gallium nitride (GaN), Fe on the Ga site paired with S on the N site (Fe_Ga–S_N), charge 0, spin 2, about Cs symmetry, nucleus: Fe with 3 N at 1.97 to 2.05 Å and 1 S at 2.29 Å, part of the defect and with the most spin by PBEsol on HSE06 geometries -> net unpaired spin inside the atomic Voronoi polyhedron 3.321 electrons
BN (space group F-43m), Mg on B's site, charge +1, spin 1, about C3v symmetry, nucleus: N with 3 B at 1.51 to 1.53 Å and 1 Mg at 1.85 Å, with the most spin, mean of 3 alike by DD-PBE0 on HSE06 geometries (remark: probably depends on the cell's size) -> ¹⁴N isotropic hyperfine coupling constant 5.76 MHz, ¹⁴N anisotropic hyperfine constant b (A∥ = a + 2b) 8.17 MHz, ¹⁴N NQCC -0.58 MHz, net unpaired spin inside the atomic Voronoi polyhedron 0.290 electrons
monoclinic ZrO2 (space group P21/c), N on O's site next to Y on Zr's site, charge +4, at a 3-fold site of O, C1 symmetry, local vibrational mode: the highest of 3, mainly a stretch of O-N by PBEsol at r²SCAN's lattice (remark: its lab check passed, but had no case like this; the structure may be metastable in r2SCAN) -> wave number within the harmonic approximation 1322 cm^-1
OH-terminated amorphous Al₂O₃ (7.2 OH nm⁻²), C atom (bonded to 3 H and C; one of 8 alike) of intact adsorbed Hf(OiPr)4, coverage 0.45 per nm² by r²SCAN+rVV10 (remark: one small patch, and a learned potential made the glass; the surface is metastable, as it has a lower form) -> bond length d(C-H) 1.09 Å, carbon–carbon bond length 1.52 Å, z − z(top heavy atom of the adsorbate-free surface) 1.0 Å
amorphous ZnSnO₃ network, reaction Zn-O + H2O → Zn-OH + H-O of one molecule with one Zn-O bond, at one 1.99 Å bond picked as typical, with the attacked Zn bonded to 4 O, and the leaving O to 4 Zn at angles of 90°, 109° and 113° to the bond by PBE0-D3(BJ) on r²SCAN+rVV10 geometries (remark: barely checked against measurements; a learned potential made the glass; other bonds change too; probably about 0.2 eV too low, to judge by coupled cluster on molecules; the search is unsure in glasses with a metal; the energy may include a settling of the glass) -> ΔE‡ (relative to the separated gas molecule and glass) 1.71 eV
a-SiO₂ (4.1 OH/nm²), band of the O-H stretch of hydrogen-bonded OH bonded to Si (the lower in wavenumber of 2 such; one mode per cell) at the reacting site before the step O-H* + O-MoCl4* → (O)2MoCl3* + HCl (earlier: MoCl5 binds at O-H and loses Cl as HCl), 1.5 nm² cell by r²SCAN+rVV10 (remark: such values missed their lab check in r2SCAN+rVV10; one small patch, and a learned potential made the glass; rough for a hydrogen-bonded group) -> Morse-corrected vibrational frequency 3362 cm^-1
CuAu-I ordered In₀.₅Ga₀.₅As (space group P4̄m2), Be on the Ga site paired with an As vacancy (Be_Ga–V_As), In and Ga in alternate (001) planes (the real alloy is mostly random), charge +2, atom: In with 3 As at 2.57 to 2.58 Å, 3.1 Å from the defect by PBEsol ΔSCF on r²SCAN geometries (remark: such values missed their lab check, which had only other elements; one k-point can split like atoms by about 0.3 eV; less sure, as charge may have moved towards the hole) -> In 3d XPS chemical shift relative to the defect-free host 0.89 eV
ordered Ga₀.₈₇₅Al₀.₁₂₅As (space group F4̄3m), Ni on the Al site (Ni_Al), an ordered alloy by hybrid DFT (HSE06) (remark: this method missed its lab check) -> highest stable charge state 0.00 e
reaction Ir(hfac)(CO)2* → Ir(CO)2* + hfac* on Ir(111) precovered with 7.4 Si per nm², 1.61 nm² cell, hfac: hexafluoroacetylacetonate by optB88-vdW//rev-vdW-DF2 (remark: the same calculation in rev-vdW-DF2 missed its lab check on clean surfaces' barriers; only an estimate, as no saddle converged) -> transition-state energy relative to the gas-phase reactant -1.88 eV
uncovered (0001) face of ruthenium, band of the C-O stretch of CO bonded to W (mixed with the C-O stretch of CO bonded to Ru; the lower in wavenumber of 2 such; one mode per cell) at the reacting site after the step W(CO)5* → W(CO)4* + CO* (earlier: W(CO)6 dissociates at its bond to CO), 1.0 nm² cell by r²SCAN+rVV10 (remark: the product may have lower forms) -> average length of the stretching bonds 1.146 Å, Cartesian interatomic force constant along the bond 102.0 eV/Å², relative weight of the specified vibration in the band 53 %
m-hafnia, In on the Hf site paired with Lu on the Hf site (In_Hf–Lu_Hf), charge -1, spin 1/2, about C1 symmetry, nucleus: Lu with 7 O at 2.15 to 2.30 Å, part of the defect, 2.23 Å from the atom with the most spin by DD-PBE0 on HSE06 geometries (remark: this charge is never the stable one) -> net unpaired spin inside the atomic Voronoi polyhedron -0.001 electrons
a-InGaZnO (In:Ga:Zn = 1:4:1), O atom (neighbours Ga at 1.82 Å (which has 4 O), Ga at 1.85 Å (4 O), Zn at 2.22 Å (5 O)), defect-free, quenched sample 5, 1 eV broadening, energy scale calibrated to ZnO's measured peak by LAK with a full core hole on r²SCAN geometries (remark: not checked against measurements; a learned potential made the glass) -> O K-edge XAS peak cross-section (1st of 3 peaks) 1.24 Mb, O K-edge absorption cross section at the 2nd of 3 peaks 1.31 Mb, peak absorption cross section σ_peak at the oxygen K edge (3rd peak out of 3) 0.53 Mb